DFT results

tetragonal Ti$_{2}$Sc$_{2}$LiN$_{5}$ (P4$_{1}$), element: Cu by hybrid DFT (HSE06) → average binding energy of interstitial Cu -3.37 eV, relative volume change on filling with copper 10.7 %, calculated electronic band gap with the voids filled by Cu atoms 0.00 eV
orthorhombic silicon carbide (SiC) (Pmc2$_{1}$), element: Cu by DFT (r2SCAN) → average binding energy of interstitial Cu -4.96 eV, relative volume change on filling with copper 1.8 %
Si35C37 (P-4m2), element: Cu by hybrid DFT (HSE06) → average binding energy of interstitial Cu -4.30 eV, relative volume change on filling with copper 16.1 %, calculated electronic band gap with the voids filled by Cu atoms 0.33 eV